Within SCAN, RhNiZnGa intermetallic (F-43m, no. 216) ((110) in-plane biaxial strain of +3.6%) is found to have a density of states within about 0.2 eV of the Fermi level of 0.410 states/eV per atom, a mean Fermi velocity of 5.240 10⁵ m/s, an energy relative to the unstrained cell of 22.92 meV/atom and a mean in-plane stress, positive in tension of 7.997 GPa.

VTaCTe$_2$ (P3m1, no. 156) was studied in r²SCAN+rVV10, where its density of states within about 0.2 eV of the Fermi level equals 0.324 states/eV per atom.

Within DFT-PBEsol, Tl$_2$Se (thallium(I) selenide) (P-3m1, no. 164) is found to have an elastic constant C33 of 21.59 GPa, an elastic constant C44 of 18.66 GPa, a Poisson's ratio (Hill average) of 0.298, a longitudinal speed of sound in a polycrystal of 2.022 km/s, a transverse speed of sound in a polycrystal of 1.085 km/s and an elastic Debye temperature of 115.1 K.

Within vdW-DF-cx, Ti3AlC2 (P63/mmc) is found to have a density of states within about 0.4 eV of the Fermi level of 0.325 states/eV per atom.

Within DFT-PBEsol, Ce$_2$CoGe (cerium cobalt germanide) (P2$_1$/m, no. 11) is found to have a formation energy of -0.44 eV/atom.

Within PBEsol+SOC, CoRu$_3$Cu$_4$ intermetallic (P4mm, no. 99) is found to have a density of states within about 0.2 eV of the Fermi level of 0.808 states/eV per atom.

ErTlS2 (R-3m) was studied in HISS, where its net magnetic moment equals 0.75 μB/atom.

Sn$_4$PbCdSe$_6$ (tin lead cadmium selenide) (C2/m, no. 12) was studied in MS-B86bl, where its theoretical band gap equals 0.21 eV.

Within HSE06@PBE, BeZnTe$_2$ (beryllium zinc telluride) (P-4m2, no. 115) (under biaxial strain of +1.5% in the (001) plane, other dimensions fixed) is found to have a theoretical smallest direct gap of 2.784 eV.

Within hybrid DFT (HSE06), Na$_2$AuBi$_3$ZrS$_8$ (C2/m, no. 12) is found to have a theoretical smallest direct gap of 1.687 eV.

NiAs-type titanium monosulfide was studied in SevenNet-0 (machine-learned potential), where its elastic constant C44 equals 113.7 GPa, its Poisson's ratio (Hill average) equals 0.257, its longitudinal speed of sound in a polycrystal equals 7.212 km/s, its transverse speed of sound in a polycrystal equals 4.126 km/s and its elastic Debye temperature equals 554.5 K.

GeC (P-4m2) (on the lattice of SiC) was studied in MS2, where its density of states within about 0.2 eV of the Fermi level equals 0.273 states/eV per atom.

Sr$_2$ZrPbO$_6$ (strontium zirconium lead oxide) (P2$_1$/c, no. 14) was studied in DFT (r2SCAN), where its lattice constant a equals 5.837 Å, its lattice constant b equals 5.919 Å, its lattice constant c equals 10.14 Å, its density equals 6.606 g/cm³, its mean distance to the nearest neighbour equals 2.187 Å and its β of the conventional cell equals 125.1 °.

Ba$_2$Fe$_2$O$_5$ (dibarium ferrite) (P4/mmm, no. 123) was studied in PBEsol+DMFT (remark: not the ground state), where its largest lasting moment of a d shell in the paramagnet equals 4.631 μB and its largest instantaneous moment of a d shell equals 4.666 μB.

YHf$_2$Al$_4$ intermetallic (I4/mmm, no. 139) (under biaxial strain of +1.6% in the (001) plane, other dimensions fixed) was studied in DFT (r2SCAN), where its mean distance to the nearest neighbour equals 2.832 Å, its shortest distance from Y to its first shell of neighbours equals 3.078 Å and its longest distance from Y to its first shell of neighbours equals 3.078 Å.

Within MVS, ZrW2TaSi4 (C2/m) is found to have a theoretical band gap of 0.00 eV.